DFT results

RbMn3Cr2S8 in C2/m, no. 12 / r²SCAN (remark: doubtful: it includes the strain energy of another functional's geometry) / alloy formation enthalpy from the C2/m parent compounds RbCr5S8 and RbMn5S8 4.549 meV/atom